the reaction 23/2 NiAl(s) + Ni(iPr-dad)2(g) → 5/2 Ni5Al3(s) + 4 AlN(s) + 8 C(s) + 8 CH4(g), iPr-dad: 1,4-diisopropyl-1,4-diazabutadiene
functional: optB88-vdW//rev-vdW-DF2
remark: this method missed its lab check, putting depositions too far uphill
ΔE_el for the reaction: -14.22 eV
reaction Gibbs energy at 200 °C with all gaseous species at partial pressures of 1 bar: -18.79 eV
reaction Gibbs energy at 300 °C with all gaseous species at partial pressures of 1 bar: -19.60 eV
reaction Gibbs energy at 400 °C with all gaseous species at partial pressures of 1 bar: -20.38 eV

CH3CH2CH2CH(ads) → CH3CH2CH2C(ads) + H(ads) on the Ir(211) surface
functional: rev-vdW-DF2
remark: this method missed its lab check
activation energy (E_a) relative to the adsorbed reactant state: 0.32 eV

CoSi2 (Fm-3m), free-standing 1.23 nm thick (111) film, 12 atomic layers, both faces Si-terminated and cut 0.77 Å above the next Co layer
functional: DFT (r2SCAN)
N(E_F): 0.590 states/(eV atom)

shorted PbTiO3 FeCAP (P4mm phase, (001) orientation) with SrO-terminated SrRuO3(001) on both sides, 17 cation planes thick, ending in TiO2, cubic perovskite SrRuO3 strained to fit the film, abrupt single-domain model, with Hf in place of all the outermost cations at its top interface, polarized away from the top interface
functional: TASK on r2SCAN+rVV10 geometries
remark: not checked against measurements; sensitive to spin; carriers spilled into the film in r2SCAN+rVV10, so barriers and fields reflect a pinned band edge, not the interface
internal electric field along the film normal (positive along the polarization): -5.0 MV/cm

oxygen vacancy (V_O) in amorphous indium gallium oxide with In:Ga = 1:5, N = 180 atoms, sample 1
functional: DFT (r2SCAN)
remark: a learned potential made the glass; not checked against measurements
long-range diffusion barrier relative to the most stable site, q = +2: 1.58 eV

electron-induced dipolar dissociation of gaseous GeF2Cl into F⁻ and GeFCl⁺
functional: ωB97M-V//ωB97X-D3(BJ)
remark: not checked against measurements
0 K thermochemical threshold energy: 10.36 eV

diamond cubic elemental silicon (Fd-3m, No. 227), Zn_Si–V_Si center, most stable configuration of each charge state
functional: hybrid DFT (HSE06)
(-/0) acceptor level above the valence band: 0.73 eV
shift per unit pressure of the (0/-1) defect level measured from the valence band edge, E_T − E_V: 0 meV/GPa
pressure derivative of the (0/-1) level depth below the conduction-band minimum: -17 meV/GPa

sixfold-coordinated site on GaF3(01-12), reaction GaCl3* → Ga vacancy + GaCl3(g) at a top Ga atom (originally bonded to 6 F), 2.01 nm² surface cell
functional: RPBE//r2SCAN+rVV10
remark: not checked against measurements; a state may be metastable
etch product desorption energy: -0.06 eV